compound & symmetry & system & method & result \\
\hline
Sn7Ge & P-43m & -0.75% biaxial strain in the (110) plane & DFT (PBE) & near-Fermi-level density of states (DOS, window half-width ≈ 0.2 eV) 0.089 states/eV per atom; total energy per atom referenced to zero strain 0.849 meV atom⁻¹; avg. in-plane stress (+ = tension) -0.554 GPa \\
bcc Nb & - & - & rSCAN & near-Fermi-level density of states (DOS, window half-width ≈ 0.2 eV) 1.488 states/eV per atom; mean Fermi speed 5.735 10⁵ m/s \\